First-principles data

At the r²SCAN level, Cd2Mn3SSe4 in R3m (cell parameters taken from Cd2Zn3SSe4) shows a magnetic moment per atom of 1.50 μB/atom.